Calculations on a (010)-oriented Ga3FeMg2 surface (Cmcm) (8.5 Å film) with DFT-r2SCAN yield a theoretical VBM–CBM gap of 0.00 eV.
With rVV10, we obtain for a neutral missing S atom (Va_S) (next to 1 Hf and 2 V) in SnVHf2S8 (P2/m) (36-atom cell, from the pure elements) an E_f of 1.15 eV.
With DFT-r2SCAN, we obtain for a neutral Y vacancy (site 1 of 2) in Y2ScInN4 (C2/m) (32-atom cell) a mean radial displacement of the defect's first coordination shell (positive outward) of 0.123 Å and a displacement d_max of the most displaced host atom of 0.143 Å.
With DFT-r2SCAN, we obtain for the (010) surface of YAsSe (Pnma) (5.8 Å film) an E_vac − EF of 4.69 eV.
With DFT (LDA), we obtain for TiSn2O4 (P4_2/mbc) (remark: doubtful: it includes the strain energy of another functional's geometry) a formation energy per atom of -2.38 eV/atom.
Calculations on Nb replacing Zr (NbZr) in ordered Hf0.5Zr0.5Al2 (F-43m) (1 in 4) with DFT (LDA) yield a DOS within ~0.4 eV of EF of 0.415 states/eV per atom.
Calculations on the (110) surface of Co3CuAl4 (P4/mmm) (10.0 Å film) with DFT (LDA) yield a DOS within ~0.2 eV of EF of 0.619 states/eV per atom.
Calculations on ordered YbNi2As1.5P0.5 (Amm2) with DFT-PBEsol (remark: doubtful: it relaxed to a cell whose proportions differ from the given one's by over 8%) yield a formation energy per atom of -0.83 eV/atom.
Calculations on a (010)-oriented TaAgRb2S4 surface (Fddd) (13.5 Å film) with HSEsol yield a theoretical VBM–CBM gap of 2.96 eV.
With DFT-PBEsol, we obtain for a (010)-oriented PtGeSb surface (P2_1/c) (12.9 Å film) a surface energy σ of 1.19 J m-2.
With r²SCAN+SOC, we obtain for Ti2La3N6 (I4/mmm) a theoretical VBM–CBM gap of 0.00 eV.
With rev-vdW-DF2, we obtain for ordered GaTe0.5Se0.25S0.25 (Pm) a theoretical VBM–CBM gap of 0.24 eV.
With DFT-r2SCAN, we obtain for Fe3Mn2 (C2/m) a net spin moment of 1.80 μB/atom.
With DFT-HSE06, we obtain for neutral Ge on the Si site (GeSi) (site 4 of 7) in GeSi13 (P1) (42-atom cell) a theoretical widest band gap in the vicinity of the Fermi level of 1.131 eV and a theoretical energy separation between the highest filled and lowest empty states of 1.131 eV.
Calculations on a (100)-oriented Al2Rh2Ca surface (P4/nmm) (4.3 Å film) with DFT (LDA) yield an E_vac − EF of 2.82 eV.
With DFT-HSE06, we obtain for Sn4AuPt2 (R-3m) (remark: doubtful: it includes the strain energy of another functional's geometry) a formation energy per atom of -0.48 eV/atom.
With DFT-r2SCAN, we obtain for Sn2RhLa6 (P31m) an a-axis lattice constant of 8.526 Å and a c of 4.503 Å.
With DFT-PBEsol, we obtain for the (010) surface of CdSnZnO3 (P21/m) (8.8 Å film) a surface energy σ of 0.58 J m-2.
With DFT-HSE06, we obtain for a (11-20)-oriented Ni2FeMn surface (R3m) (6.1 Å film) (remark: doubtful: the result may owe much to the strain of another method's geometry) a net spin moment of 2.12 μB/atom.
Calculations on Cr3KCs2Te6 (C2/m) with DFT-r2SCAN (remark: doubtful) yield an electron effective mass m* of 0.31 m_0.
With DFT-PBEsol, we obtain for Y8GeAs4S3 (R-3m) a DOS within ~0.4 eV of EF of 0.241 states/eV per atom.
With DFT-PBEsol, we obtain for a neutral missing Si atom (VSi) (site 3 of 6) in SnSi6 (C2/m) (42-atom cell, Sn-rich) an E_f of 1.85 eV.
With DFT-PBEsol, we obtain for IrCo5V4Ti2 (Imm2) a DOS within ~0.4 eV of EF of 1.105 states/eV per atom, a degree of spin polarisation around EF of 36.78 %, a largest local magnetic moment (spin contribution) of 1.231 Bohr magnetons and an enthalpy of mixing ΔH_mix from the Immm end members Ti6Co5Ir and V6Co5Ir of 12.46 meV/atom.
Calculations on Heusler AlCo2Nb (Fm-3m) with WC (remark: doubtful: the average over energy may be far from the value at the Fermi level itself, and can even change the other way) yield a degree of spin polarisation around EF of 23.58 %.
With DFT-r2SCAN, we obtain for a neutral missing Zr atom (VZr) (site 1 of 2) in Zr4ScSe8 (R-3m) (26-atom cell, from the pure elements) an E_f of 2.15 eV.
Calculations on a neutral missing S atom (VS) (site 3 of 3) in MoTa4S3Se7 (R3m) (45-atom cell, from the pure elements) with rVV10 yield an E_f of 3.11 eV.
With HSE12, we obtain for a (11-20)-oriented GaCr2C surface (R-3m) (5.7 Å film) (remark: doubtful) an E_vac − EF of 4.12 eV.
Calculations on Co replacing Au (CoAu) in Au2Nb (P6/mmm) (1 in 18) with vdW-DF2 (remark: doubtful: it includes the strain energy of another functional's geometry) yield a ΔE_sub of 0.06 eV.
With PBEsol+DMFT, we obtain for HfZrMoZn (F-43m) a maximum dynamically screened moment of a d shell in the paramagnetic state of 0.090 Bohr magnetons, a largest equal-time local magnetic moment of any d shell of 1.665 Bohr magnetons and a m*/m_band of 1.036.
Calculations on a neutral Nb-on-Hf antisite in AlHfNbO6 (P42nm) (36-atom cell) with BLYP yield a total spin magnetic moment of the cell of 1 Bohr magnetons and a largest local magnetic moment (spin contribution) of 0.229 Bohr magnetons.
Calculations on Br substituting for O (site 4 of 8) in SiO2 (C2/m) (1 in 24) with HISS yield a theoretical energy separation between the highest filled and lowest empty states of 2.780 eV, a total spin magnetic moment of the cell of 1 Bohr magnetons and a largest local magnetic moment (spin contribution) of 0.276 Bohr magnetons.
Calculations on a (001)-oriented Cu3Ni surface (Pmmn) (17.2 Å film) with DFT (LDA) yield a theoretical VBM–CBM gap of 0.00 eV. When bulk Cu0.75Ni0.25 (alloy, Fm-3m) is measured, the band gap is 0 eV (metallic, no gap).